Computed values

compound  space group  case  method  remark  CBM effective mass [m_0]
CuAgCl$_2$  P3m1, No. 156  -  PBEsol  doubtful: the gap is so narrow that the bands may be inverted  0.16
Cs6ZnSe4  #186  -  PBE  -  0.31
Sn$_2$Zn$_4$SiGeN$_8$  P1, No. 1  -  PBE  -  0.14
Sn$_3$Cd$_2$O$_8$  C2/m, No. 12  -  r2SCAN  -  0.24
Cs3AgO  P63/mmc  -  LDA  -  0.57
Sn2SiGeO8  Pmmm  -  SCAN  -  0.25
Sb2SSeTe  R3m  sheet, 2 layers  LDA  -  0.12
Hf2SnGeO8  Immm  -  SCAN  -  0.34
TiZrSrBaO$_6$  F$\bar{4}$3m, No. 216  -  PBEsol+U  -  0.62
ScIn2N3  Immm  -  r2SCAN  -  0.15
Pb$_2$Ge$_2$TeSe$_3$  Cm, No. 8  -  PBE  -  0.29
YLuO3  R3c  -  mBJ  -  2.00
ZnPS3  C2/m  sheet, 3 layers  BLYP+D3  -  0.25
Al$_5$GaSb$_5$As  Pmm2, No. 25  -  r2SCAN  -  0.17
WMoSe4  Pmma  sheet, 2 layers  r2SCAN+rVV10  -  0.70
ZnPt$_3$SO$_5$  Pm, No. 6  -  r2SCAN  -  0.58
Al$_4$InSb$_5$  Imm2, No. 44  -  PBE  -  0.06
SnGe$_2$O$_6$  C2, No. 5  -  r2SCAN  -  0.40
MgZnCl4  C2/m  sheet, 2 layers  PBEsol+D3  -  0.90
Zn$_3$CdMgS$_5$  R3m, No. 160  -  LDA  -  0.17
Bi$_2$MnTe$_4$  R$\bar{3}$m, No. 166  atomically thin sheet, 1 ML  PBE+D3(BJ)  -  0.71
Pd$_6$Rb$_3$KTe$_8$  C2, No. 5  -  PBE  -  0.52
W$_2$Se$_3$Te  Pmn2$_1$, No. 31  atomically thin sheet, 2-layer slab  LDA  doubtful  0.46
InAlO3  Cm  -  PBEsol  -  0.26
InGaAlAs3  Imm2  -  RPBE  -  0.03
Bi$_2$Sb$_4$Se$_6$Te$_3$  C2/m, No. 12  -  PBEsol+D3(BJ)  doubtful: the gap is so narrow that the bands may be inverted  0.11
HfZr2SnO8  P-42m  -  PBE  -  0.85
MoWS$_2$Se$_2$  Cm, No. 8  -  PBE+D3(BJ)  doubtful  0.67
Fe$_2$SbAsS$_2$  Pc, No. 7  -  LDA  -  0.92
As$_2$SSe$_2$  Cm, No. 8  -  LDA  -  0.15
NbTaNa$_2$O$_6$  R3, No. 146  -  RPBE  -  0.74
Ge$_2$SSe  P2$_1$/m, No. 11  atomically thin sheet, 4-layer slab  rev-vdW-DF2  doubtful  2.03